| Formula | Symmetry | Case | Functional | Remark | Result |
|---|---|---|---|---|---|
| Al | - | (311) film, about 11 Å thick, with Ag for the outermost Al | optB86b-vdW | doubtful | density of states within about 0.2 eV of the Fermi level 0.385 states/eV per atom |
| (101) ZnIn2 surface | I4/mcm, tetragonal | 10.9-Å-thick slab | DFT-PBE | - | density of states within about 0.2 eV of the Fermi level 0.496 states/eV per atom |
| PtCu | R-3m | (10-11) surface, 6.9 Å film | DFT (LDA) | - | density of states within about 0.2 eV of the Fermi level 0.861 states/eV per atom |
| TiS2 | P-3m1, trigonal | - | PBE+D2 | doubtful | density of states within about 0.2 eV of the Fermi level 0.177 states/eV per atom |
| CoNiSi4 | P4/mmm, tetragonal | - | DFT-PBEsol | - | density of states within about 0.2 eV of the Fermi level 0.178 states/eV per atom |
| NbMoS4 | C2/m, monoclinic | sheet, thickness 1 layer | vdW-DF-C09 | - | density of states within about 0.2 eV of the Fermi level 0.508 states/eV per atom |
| hexagonal close-packed La | - | - | DFT-PBE | - | density of states within about 0.2 eV of the Fermi level 2.037 states/eV per atom; mean Fermi velocity 3.254 10⁵ m/s |
| TiTa2NbC4 | R3m | - | DFT-PBE | - | density of states within about 0.2 eV of the Fermi level 0.320 states/eV per atom; shear modulus (Hill average) 210.2 GPa; Young's modulus (Hill average) 510.4 GPa; elastic constant C11 571.7 GPa; elastic constant C12 147.3 GPa; elastic constant C13 176.6 GPa |
| LuGa3 | - | (111) film, roughly 10 Å in thickness, outermost Ga sites occupied by Al | PBE+D3(BJ) | doubtful | density of states within about 0.2 eV of the Fermi level 0.427 states/eV per atom |
| hcp Pd | - | - | DFT (r2SCAN) | - | density of states within about 0.2 eV of the Fermi level 2.158 states/eV per atom; mean Fermi velocity 2.416 10⁵ m/s |
| PtCuAl4 | I422 | (100) surface, 6.1 Å film | DFT-PBE | - | density of states within about 0.2 eV of the Fermi level 0.451 states/eV per atom |
| NiAg | - | (110) film, thickness t ≈ 8 Å | DFT-PBE | - | density of states within about 0.2 eV of the Fermi level 1.402 states/eV per atom; spin polarisation near the Fermi level -72.20 %; largest spin moment on one atom 0.489 μB |
| ordered WGe0.5Si1.5 | - | (010) film, approximately 12 Å in thickness, {110}-oriented in the parent tetragonal frame, palladium in place of the outermost germanium | DFT-PBE | - | density of states within about 0.2 eV of the Fermi level 0.484 states/eV per atom |
| (11-20) Si2CGe surface | P3m1, trigonal | 8.5-Å-thick slab | DFT (r2SCAN) | doubtful | density of states within about 0.2 eV of the Fermi level 0.117 states/eV per atom |
| HfWC | - | (11-20) film, roughly 8 Å in thickness, outermost Hf sites occupied by Ta | DFT (LDA) | - | density of states within about 0.2 eV of the Fermi level 0.598 states/eV per atom |
| MnFePdSi | F-43m, cubic | - | DFT (r2SCAN) | - | density of states within about 0.2 eV of the Fermi level 0.300 states/eV per atom; mean Fermi velocity 5.446 10⁵ m/s; spin polarisation near the Fermi level 88.34 %; largest spin moment on one atom 3.417 μB |
| (010) ScNb2VB4 surface | Amm2, orthorhombic | 5.0-Å-thick slab | RPBE | - | density of states within about 0.2 eV of the Fermi level 0.809 states/eV per atom |
| (100) MoSiO4 surface | Cmmm, orthorhombic | 9.5-Å-thick slab | DFT-PBE | - | density of states within about 0.2 eV of the Fermi level 0.214 states/eV per atom |
| Ti3Pb | - | (0001) film, roughly 10 Å in thickness, outermost Pb sites occupied by In | WC | - | density of states within about 0.2 eV of the Fermi level 1.317 states/eV per atom; spin polarisation near the Fermi level 11.99 %; largest spin moment on one atom 0.494 μB |
| ThPt2Si2 | P4/nmm, tetragonal | - | r²SCAN+SOC | - | density of states within about 0.2 eV of the Fermi level 0.327 states/eV per atom |
| RuO2 | P42/mnm | (100) surface, 11.2 Å film | DFT-PBEsol | - | density of states within about 0.2 eV of the Fermi level 0.588 states/eV per atom |
| (11-20) Si3C surface | R3m, rhombohedral | 9.9-Å-thick slab | DFT-PBEsol | doubtful | density of states within about 0.2 eV of the Fermi level 0.336 states/eV per atom |
| Ti2AlN | P63/mmc, hexagonal | - | DFT (r2SCAN) | - | density of states within about 0.2 eV of the Fermi level 0.451 states/eV per atom |
| (10-10) Ti3CN2 surface | P-3m1, trigonal | 7.9-Å-thick slab | DFT-PBE | - | density of states within about 0.2 eV of the Fermi level 0.413 states/eV per atom |